Simulation summary

Calculations on MoF6 adsorbed on Si-terminated Mo5Si3(110) with RPBE//rev-vdW-DF2 (remark: the same calculation in rev-vdW-DF2 missed its lab check) yield a ΔE_ads (negative for stable adsorption) of -0.79 eV and an E_form (ref. Mo(s), HF(g), H2(g)) of -1.93 eV. Calculations on PF3 on Mo(110) with rev-vdW-DF2 (remark: this method missed its lab check) yield a ΔE_ads (negative for stable adsorption) of -1.54 eV and an energy of formation from HF(g), PH3(g) and H2(g) of -2.94 eV. With r²SCAN+rVV10, we obtain for H2 on the bare (010) surface of orthorhombic NiSi (Pnma, b the shortest lattice parameter) (non-dissociative adsorption, θ = 0.89 nm⁻²) (remark: not checked against measurements; the thin slab distorts; the surface is metastable, as it has a lower form) a binding energy to the surface (negative if bound) of -0.33 eV. With vdW-DF2, we obtain for SiH3(NEt2) adsorbed on Ru(0001), with a full layer of H in fcc hollows (coverage 0.99 per nm², intact) (remark: not checked against measurements) a binding energy to the surface (negative if bound) of 0.63 eV. With rev-vdW-DF2, we obtain for Al(hfac)(CH3)2 adsorbed on Rh(211) (hfac: hexafluoroacetylacetonate) (remark: this method missed its lab check; some starts fell apart, so it may be short-lived) a ΔE_ads (negative for stable adsorption) of -2.69 eV and an E_f [Al(s)/CH4(g)/H2O(g)/HF(g)/H2(g) references] of 6.47 eV. Calculations on Si(nPr)Cl3 adsorbed on α-cristobalite SiO2(101) with 4.9 single silanols per nm² (non-dissociative adsorption, θ = 0.61 nm⁻²) with RPBE-D3//r²SCAN+rVV10 (remark: the same calculation in r2SCAN+rVV10 missed its lab check) yield a binding energy to the surface (negative if bound) of -0.58 eV. Calculations on Si2H6/β-Si3N4(0001) with 6.0 NH2 and 6.0 NH per nm² (non-dissociative adsorption, θ = 0.67 nm⁻²) with r²SCAN+rVV10 (remark: not checked against measurements) yield a binding energy to the surface (negative if bound) of -0.34 eV. Calculations on aniline adsorbed on fluorinated rutile TiO2(110), with 5.2 terminal F and 5.2 bridging F per nm² (non-dissociative adsorption, θ = 0.87 nm⁻²) with HSE06-D3//r²SCAN+rVV10 (remark: not checked against measurements; the program warned about an electronic state; the gap nearly closes, so it's sensitive to the cell and method; depends on the slab's thickness; the surface is metastable, as it has a lower form) yield a binding energy to the surface (negative if bound) of -0.93 eV.